Calculated properties

crystal & symmetry & case & theory & remark & result \\
\hline
C & Fd-3m & interstitial Fe, charge +2, no free-carrier scattering, 1e20 defects/cm³ & r2SCAN + T-matrix and Boltzmann transport & this method missed its lab check on dopants that give free carriers & lattice thermal conductivity suppression (1 − κ$_L$/κ$_L$,0) at room temperature 85 %; excess thermal resistivity at room temperature 2.5 m K/kW \\
a free-standing (011) film of 5 cation layers cut from polar orthorhombic (Pmn21) HfO2 & - & indexed on a 3.4 × 5.1 × 3.8 Å cell, with 1 HF taken up on each face per 43 Å² cell, faces named by its polarization as cut & one-shot HSE06 on r2SCAN+rVV10 orbitals and geometries & not checked against measurements; the film left that phase as it relaxed, and what it became depends on the search & slab energy in excess of the bulk crystal and free HF at 0 K, divided by the total area of both surfaces -0.015 J m⁻²; ΔE vs. bulk m-phase (P21/c) and free HF at 0 K 132.1 meV per cation \\
initially bare rutile SnO2(110), after replacing 4.7 O per nm² by 2 F each & - & 1.29 nm² cell & RPBE//r2SCAN+rVV10 & sensitive to the slab's thickness & shift of the vacuum level from the unmodified surface, relative to the potential deep in the slab 1.65 eV \\
monoclinic zirconium dioxide & No. 14 & Os on the Zr site, charge +1, spin 3/2, about C1 symmetry, nucleus: Zr with 7 O at 2.04 to 2.35 Å, 3.38 Å from the atom with the most spin & r2SCAN on HSE06 geometries & hardly checked against measurements for such a metal; the isotropic part lacks core polarization; in a test radical the isotropic part was over 25% off the all-electron value & ⁹¹Zr dipolar hyperfine term T (A∥ = a$_{iso}$ + 2T) -0.65 MHz \\
gaseous AlH2Br & - & name: bromodihydridoaluminium & G0W0@ωB97X-D3(BJ)//ωB97X-D3(BJ) & not checked against measurements & binding energy of the occupied level numbered 2 from the HOMO, degenerate sets counted once 11.3 eV; binding energy of the occupied level numbered 3 from the HOMO, degenerate sets counted once 12.2 eV; binding energy of the occupied level numbered 4 from the HOMO, degenerate sets counted once 12.3 eV; binding energy of the occupied level numbered 5 from the HOMO, degenerate sets counted once 15.1 eV; binding energy of the occupied level numbered 6 from the HOMO, degenerate sets counted once 24.0 eV \\
rhombohedral LAO & - & Co on the Al site, total magnetization (μB): 1 for q = +1, 0 for q = 0 & DD-r2SCAN & a lower electronic state was found; such values missed their lab check & E$_{em}$ for electron capture at q = +1 (vertical, if radiative) 4.11 eV; vertical photoionisation energy for electron release from charge state 0 5.76 eV; vertical emission energy for recombination of a valence band hole with the defect in charge state 0 0.49 eV; vertical optical transition energy for hole ionization at q = +1 2.13 eV \\
surface-bound Al(CH$_3$)Cl$_2$ on aluminum-terminated NiAl(100) & - & - & detailed balance with unit sticking on optB88-vdW//rev-vdW-DF2 & the same calculation in rev-vdW-DF2 missed its lab check on binding energies & log10 k$_{des}$ (s⁻¹) at 200 °C -10.1; log10 k$_{des}$ (s⁻¹) at 300 °C -5.4; log10 k$_{des}$ (s⁻¹) at 400 °C -2.1 \\
glassy In$_2$O$_3$ & - & O atom (neighbours In at 2.10 Å (which has 5 O), In at 2.10 Å (4 O), In at 2.26 Å (5 O), In at 2.34 Å (5 O); 2.89 Å from the defect) at an O vacancy holding one H (charge 0; as H on metal; the missing O was bonded to 4 In; nearest metals In at 2.4 Å, In at 2.5 Å, In at 2.5 Å, In at 2.5 Å and In at 2.6 Å) & HSE06 on r2SCAN geometries & a learned potential made the glass; it may ionize in a larger cell; this form is never the stable one in HSE06 & spin-up minus spin-down s-electron count in the atomic PAW sphere 0.006 electrons; α minus β p-electron population in the atom's PAW sphere 0.047 electrons \\
glassy Ga$_2$O$_3$ & - & Ga atom (neighbours O at 1.86, 1.93, 1.95 and 2.04 Å; H at 1.64 Å; nearest metal Ga at 3.09 Å; 1.64 Å from the defect) at an O vacancy holding one H (charge -1; as H on metal; the missing O was bonded to 3 Ga; nearest metals Ga at 2.0 Å, Ga at 2.0 Å, Ga at 2.6 Å, Ga at 2.7 Å and Ga at 3.0 Å) & LAK ΔSCF on r2SCAN geometries & not checked against measurements; a learned potential made the glass; metals trap two of the electrons; without the cell's charged background, about 0.2 eV higher per unit of positive charge & core-electron binding energy shift ΔCEBE of Ga 2p from the Ga mean in the defect-free film -0.39 eV \\
amorphous GeSe & - & reaction Ge-Ge + H2O → Ge-OH + H-Ge of one molecule with one Ge-Ge bond, at one 2.5 Å bond picked as typical, with the attacked Ge bonded to 2 Se and 2 Ge, and the leaving Ge to 2 Se and 2 Ge at angles of 92°, 99° and 144° to the bond & transition-state theory on r2SCAN+rVV10 & not checked against measurements; a learned potential made the glass; no tunnelling or back reaction & log10(A/s⁻¹) at 900 °C (ZPE term included in A) 12.5 \\
oxidative reaction of H$_2$O$_2$ with the Ge–H bond of Ge(SiH$_3$)$_2$(OH)–H (a molecular model of SiGe) in aqueous medium & - & 1 M etchant, +3 explicit H2O, multi-step oxidation & LC-ωPBE-D3(BJ)/SMD//B3LYP-D4 & this method missed its lab check & Gibbs free energy of the reactant complex relative to the separated reactants at 25 °C 21.0 kJ/mol; ΔG‡(TS1) relative to separated reactants (Ge–O formation + 3 H transfers, 25 °C) 103.3 kJ/mol; Gibbs free energy of the intermediate (adduct) relative to the separated reactants at 25 °C 93.7 kJ/mol; TS2 free energy at 25 °C referenced to infinitely separated reactants (H-O bond making, Ge-H and O-O bond breaking) 173.7 kJ/mol; Gibbs energy ΔG of the post-reactive complex relative to the reactants at infinite separation (25 °C) -363.2 kJ/mol \\
RuAl & Pm-3m & cleavage through a sheet of Si on Ru sites in the (110) plane, 1.99 Si per nm² or 1 per 4 primitive cells of the plane, neutral cell, cut between atomic planes 2.11 Å apart, with Ru and Al outermost on both sides & r²SCAN & r2SCAN probably overstates the clean faces' magnetism & maximum local magnetic moment at a rigid opening of 0.54 Å 0.17 Bohr magnetons; maximum local magnetic moment at a rigid opening of 0.65 Å 0.25 Bohr magnetons; maximum local magnetic moment at a rigid opening of 0.9 Å 0.35 Bohr magnetons; maximum local magnetic moment at a rigid opening of 1.4 Å 0.43 Bohr magnetons; maximum local magnetic moment at a rigid opening of 2.2 Å 0.43 Bohr magnetons; largest site magnetic moment with the two halves moved rigidly far apart 0.41 Bohr magnetons \\
N-terminated rock-salt TaN(111) / MnP-type NiSi(010) junction & - & from bottom to top, interface supercell of 10:3 surface cells, strain no more than 1.7%, close-packed rows 7° off those of the crystal before & GGA-PBEsol & the same calculation in r2SCAN missed its lab check; an idealized interface; a layer is distorted or partly rebuilt; counted to the lower form of the bare face & work of adhesion of NiSi on TaN 1.81 J m⁻² \\
a-In–Ga–Zn–O with cation ratio In:Ga:Zn = 3:2:1 & - & O atom (bonded to 3 In and 1 Zn at 2.02 to 2.26 Å), defect-free quenched configuration #7 & r²SCAN & such values missed their lab check; a learned potential made the glass & ¹⁷O quadrupole coupling constant (C_Q) 2.70 MHz; asymmetry parameter η of the electric field gradient tensor 0.87 \\
gas-phase ligand exchange ScCp2Cl + Si2H6 → ScHCp2 + SiH3SiH2Cl & - & - & PBE0-D3(BJ)//ωB97X-D3(BJ) & not checked against measurements & enthalpy change from reactants to products at 298 K 131.3 kJ/mol \\
clean (010)-oriented NiSi surface (Pnma convention, b shorter than a and c) & - & surface Ni atom (bonded to 4 Si, and to 2 C of the adsorbate; 0.2 Å above the adsorbate-free surface's top heavy atom) beside reacted Pt(MeCp)Me3 (split into C2H6Pt (on Ni and Si), C6H7 (on Ni and Si) and CH3 (on Si)), areal coverage of 0.89 per square nanometer & r2SCAN on r2SCAN+rVV10 geometries & the thin slab distorts; the surface is metastable, as it has a lower form; other products may be lower & atoms-in-molecules (AIM) charge on Ni in the ground state -0.39 e; Ni Bader charge (core-hole state, incl. hole charge) -0.01 e \\
W(110), with half a layer of O in threefold hollows (2×1) & - & Cl atom (bonded to 3 W of the surface) of reacted HfCl4 (split into Cl3Hf (on O and W) and Cl (on W)), coverage 0.88 per nm² & r2SCAN ΔSCF on r2SCAN+rVV10 geometries & not checked against measurements; other products may be lower & ΔBE(Cl 2p3/2) vs. Cl bonded to Hf in HfCl$_4$(g) (adsorbate-free surface work function Φ added) -1.78 eV; Cl 2p3/2 BE shift, initial-state part (adsorbate-free surface WF added, reference: Cl bonded to Hf in gas-phase HfCl$_4$) 1.13 eV; Cl 2p3/2 BE shift due to final-state effects, referenced to Cl bound to Hf in HfCl$_4$ vapor (WF of the adsorbate-free surface added to the BE) -2.91 eV \\
SiHCl$_2$ on Si-terminated MnP-type RhSi(011) (cell axes b < a < c) pre-covered with 12.6 Si/nm² & - & slab area 1.58 × 10⁻¹⁴ cm² per cell & r2SCAN+rVV10//rev-vdW-DF2 & the same calculation in rev-vdW-DF2 missed its lab check on clean surfaces; the search may have missed a lower arrangement of the layer & formation energy E$_f$ with respect to gaseous HCl, SiH$_4$ and H$_2$ -2.56 eV \\
MFM capacitor at V = 0 (film: Pca21 Hf$_{0.5}$Zr$_{0.5}$O$_2$ (001), both electrodes: Mo (110)) & - & 8 cation planes thick, ordered alloy, bcc Mo strained to fit the film, abrupt single-domain model, polarization counted from cubic fluorite, with 1/2 O removed for each outermost cation at its top interface, polarized toward the top interface & RPBE on r2SCAN+rVV10 geometries & not checked against measurements & out-of-plane internal field E$_{int}$ in the film (positive if parallel to the polarization) -2.5 MV/cm \\
interstitial N$_2$ in amorphous Ga-Zn-O (Ga:Zn = 2:1) & - & void-adjacent site average, E$_F$ = E$_{CBM}$, vs. N$_2$(g) & HSE06 (relaxed in HSE06) & a learned potential made the glass; not checked against measurements; without dispersion & formation energy of the defect in the 0 charge state 0.89 eV \\
third transition state in the aqueous cleavage of the Si-N bond of Si(NH2)2-NH in the ring Si(NH2)2NH(SiH2NH)3 (a cluster model of silicon nitride) by H3PO4 & - & 3 further explicit waters, etchant at 1 mol/L, associative path; at this point: Si-N breaks & ωB97M-V/SMD//B3LYP-D4 & - & Si-N WBO (bond to leaving group) 0.12; IAO charge on the central Si atom 1.79 e; IAO-derived partial atomic charge on the N being displaced -1.00 e \\
a Ga dangling bond (backed by three N) near the interface of SiO2 on the polar faces of Al0.25Ga0.75N & - & 0.6 Å into the Al0.25Ga0.75N from interface 1, the metal face, (0001), of Al0.25Ga0.75N against SiO2, total charge 0, reaction: among the atoms of Ga• + HCl, a step that breaks Ga-Cl, Ga-H, Ga-O and Cl-H and forms Al-Cl and O-H & RPBE + transition-state theory with a kT/h prefactor & one path at one site in one model; a more direct path may be much lower; may include a change elsewhere in the stack; not checked against measurements & log10 of the ZPE-corrected reverse rate constant in s⁻¹ at 125 °C 1.1; log10 of the ZPE-corrected reverse rate constant in s⁻¹ at 400 °C 6.2 \\
TiN & Fm-3m & ordered alloy with Mo on 1 of 8 Ti sites, neutral Ti7MoN8 cell of symmetry Fm-3m, in tension along [100], other stresses relaxed & r²SCAN & - & transverse strain ε_[010] under an applied tensile strain of 15% -2.2 %; transverse strain ε_[010] under an applied tensile strain of 17.5% -2.5 % \\
TiN(001)/a-Al$_2$O$_3$/TiN(001) stack with 5.2 extra O atoms per nm² & - & Ti atom (bonded to 4 N at 1.98 to 2.17 Å and 2 O at 2.15 to 2.22 Å; 3.2 Å from the defect's centre; in the electrode's outer plane) at Al on N's site (2.1 Å into the amorphous Al2O3 from the electrode's outer plane) in a stack & PBEsol ΔSCF on r2SCAN geometries & atoms' shifts narrowly missed their lab check; one small model of the interface; the stack has a lower, rebuilt form; includes a wider rearrangement of the stack; atoms move off their sites & Fermi-level-referenced Ti 2p3/2 binding energy (calibrated with one measured line) 455.81 eV; Ti 2p XPS chemical shift from the mean line of the electrode interior in the defect-free stack 0.33 eV; Ti 2p initial-state shift with respect to the average binding energy in the electrode interior of the defect-free stack 0.34 eV; screening term of ΔBE(Ti 2p) vs. avg. BE inside the electrode without the defect -0.01 eV \\
a-InGaZnO$_4$ surface with an areal OH density of 6.9 × 10¹⁴ cm⁻² & - & reaction O-H* + GaCl3 → O-GaCl2* + HCl (first ligand exchange), simulation box cross-sectional area: 1.16 nm2 & r2SCAN+rVV10 & this method missed its lab check on barriers; one patch of a glass that a learned potential made & E$_{act}$ (adsorbed reactants → TS) 1.25 eV; transition state energy E$_{TS}$ referenced to the non-interacting reactants -1.07 eV; ΔE‡_rev (from an intermediate) 0.36 eV; overall barrier height including desorption, max(E$_j$ − E$_i$) over all states i and later states j 1.44 eV \\
adlayer of EtCp on Al-terminated Ni2Al3(10-11) & - & slab area 1.93 × 10⁻¹⁴ cm² per cell & rev-vdW-DF2 & not checked against measurements & adlayer formation energy per adsorbate at 4.1/nm², with gaseous CH$_4$ and H$_2$ as reference states 6.21 eV \\
SiO$_2$(101) (α-cristobalite, single SiOH: 4.9 nm⁻²) & - & N atom (in a molecule with no bond to the surface; bonded to C and W; one of 2 alike) of intact adsorbed W(NtBu)2(NMe2)2, areal coverage of 0.61 per square nanometer & r2SCAN ΔSCF on r2SCAN+rVV10 geometries & its lab check passed, but had no case like this & N 1s binding energy (referenced to the vacuum level of the adsorbate-free surface, calibrated to one measured line) 402.68 eV \\
8-formula-unit SrTiO$_3$ perovskite supercell with 2 Ba substituted for Sr and 2 Zr for Ti & - & monoclinic Cc, single special quasirandom structure at zero stress, pseudocubic axes a ≤ b ≤ c & GGA-PBEsol & the same calculation in PBEsol on the r2SCAN+rVV10 structure missed its lab check & a-axis high-frequency permittivity ε$_∞$ 5.60; relative permittivity at optical frequencies for E ∥ b 5.60; ε$_∞$ (E ∥ c) 5.35 \\
osmium & No. 194 & free-standing 1.08 nm thick (0001) film, 5 atomic planes, ordered array of 7.7 F adatoms per nm² on the upper surface & RPBE on rescaled r2SCAN geometries & not checked against measurements & surface binding energy per adsorbed F atom with respect to ½ F$_2$ (negative if favourable, not ZPE-corrected) -2.69 eV \\
wurtzite aluminum nitride & - & Mg–Zr defect pair (Mg$_{\mathrm{Al}}$–Zr$_{\mathrm{Al}}$), minimum-energy configuration at every charge state & DD-r2SCAN & not checked against measurements & transition level ε(0/-1) measured from the VBM 5.57 eV; shift per unit pressure of the (0/-1) defect level measured from the valence band edge, E$_T$ − E$_V$ 10 meV/GPa; pressure coefficient of the depth of the (0/-1) charge transition level below the conduction band edge 33 meV/GPa \\
bare C54-TiSi2(001) & - & surface Ti atom (bonded to 8 Si, and to F of the adsorbate; 0.1 Å above the adsorbate-free surface's top heavy atom; one of 3 alike) beside reacted TaF5 (split into F4Ta (on Si and Ti) and F (on Ti)), coverage 0.64 per nm² & RPBE ΔSCF on r2SCAN+rVV10 geometries & its lab check passed, but had no case like this; the thin slab distorts; the surface is metastable, as it has a lower form; other products may be lower & E$_B$(Ti 2p3/2) − E$_B$(substrate Ti 2p3/2) 0.75 eV \\
zircon-type ZrSiO$_4$ & - & La–P defect pair (La$_{\mathrm{Zr}}$–P$_{\mathrm{Si}}$), charge 0, C2v symmetry, local vibrational mode: the only one & RPBE at r2SCAN's lattice & its lab check passed, but had no case like this; may lie within the host's longitudinal optical band & harmonic wavenumber 1112 1/cm \\